Compound; Case; Method; Remark; Result
the gas-phase protolysis SiH3N(CH3)2 + PH3 → CH3N(CH3)SiH2PH2 + H2; -; ωB97M-V//ωB97X-D3(BJ); this method missed its lab check on activation energies; activation enthalpy at 298 K (from separated reactants, singlet path) 217.1 kJ/mol
the gas-phase oxidative addition Pt(CH3)2 + H2S → PtH(CH3)2(SH); -; r2SCAN-D4//ωB97X-D3(BJ); the same calculation in ωB97M-V missed its lab check on activation energies; activation enthalpy at 298 K (from separated reactants, singlet path) -61.1 kJ/mol
the gas-phase silylation CuI + Si2Cl6 → Cu(SiCl3) + SiCl3I; -; PW6B95-D3(BJ)//ωB97X-D3(BJ); "not checked against measurements; the saddle lies below the separated products"; activation enthalpy at 298 K (from separated reactants, singlet path) 5.7 kJ/mol
the gas-phase protolysis In(CH3)3 + CH3SH → In(CH3S)(CH3)2 + CH4; -; r2SCAN-D4//ωB97X-D3(BJ); the same calculation in ωB97M-V missed its lab check on activation energies; activation enthalpy at 298 K (from separated reactants, singlet path) 14.0 kJ/mol
ligand-exchange pathway from RhCl3 + SiH2I2 to RhCl2I + SiH2ClI in the gas phase; -; ωB97M-V//ωB97X-D3(BJ); "not checked against measurements; a ground state's spin is unsure"; activation enthalpy at 298 K (from separated reactants, singlet path) -54.0 kJ/mol
gas-phase reaction of the precursor Ir(hfac)(CO) with the co-reactant CH3CH2I, giving Ir(C2H5)(hfac)I(CO) by oxidative addition; hfac: hexafluoroacetylacetonate; PW6B95-D3(BJ)//ωB97X-D3(BJ); "the same calculation in ωB97M-V missed its lab check on activation energies; backside and radical paths weren't searched"; activation enthalpy at 298 K (from separated reactants, singlet path) -74.1 kJ/mol
abstraction reaction SiH(CH3)3 + CF3 → SiH(CH2)(CH3)2 + CHF3 in the gas phase; -; ωB97M-V//ωB97X-D3(BJ); this method missed its lab check on activation energies; activation enthalpy at 298 K (from separated reactants, doublet path) 32.7 kJ/mol
protolytic elimination of CH4 from SiF(CH3)3 + HF to form SiF2(CH3)2 in the gas phase; -; r2SCAN-D4//ωB97X-D3(BJ); the same calculation in ωB97M-V missed its lab check on activation energies; activation enthalpy at 298 K (from separated reactants, singlet path) 102.9 kJ/mol
protolytic elimination of CH3CHCH2 from Pt(CH2CHCH2)2 + CH3CH2OH to form Pt(CH2CHCH2)(CH3CH2O) in the gas phase; -; PW6B95-D3(BJ)//ωB97X-D3(BJ); the same calculation in ωB97M-V missed its lab check on activation energies; activation enthalpy at 298 K (from separated reactants, singlet path) 62.4 kJ/mol
protolytic elimination of HCl from SnCl4 + CH3SH to form Sn(CH3S)Cl3 in the gas phase; -; ωB97M-V//ωB97X-D3(BJ); this method missed its lab check on activation energies; activation enthalpy at 298 K (from separated reactants, singlet path) 54.8 kJ/mol
protolytic elimination of HBr from SiBr4 + HN(CH3)2 to form SiBr3N(CH3)2 in the gas phase; -; PBE0-D3(BJ)//ωB97X-D3(BJ); the same calculation in ωB97M-V missed its lab check on activation energies; activation enthalpy at 298 K (from separated reactants, singlet path) 9.5 kJ/mol
gas-phase reaction Mo(N(CH3)2)4 + C6H5OH → Mo(OC6H5)(N(CH3)2)3 + HN(CH3)2; "second reactant: a molecular model of a phenolic hydroxyl; surface modeled: an oxidised carbon mask, or a resist"; ωB97M-V//ωB97X-D3(BJ); not checked against measurements; activation enthalpy at 298 K (from separated reactants, singlet path) -16.4 kJ/mol